compound & space group & case & method & remark & E_surf [J/m2] \\
\hline
Al1 Mn1 Ru1 Ti1 & F-43m, #216 & (210) facet & r2SCAN+rVV10 & - & 2.52 \\
IrO(OH) & Pmn21 & (011) surface & r2SCAN+rVV10 & may be polar & 1.97 \\
Mg1 N5 Sr1 Y1 Zr2 & R3m, #160 & (11-20) facet & DFT-r2SCAN & - & 2.01 \\
Ca4 P2 Te1 & I-42d, #122 & (112) facet & r2SCAN+rVV10 & - & 0.89 \\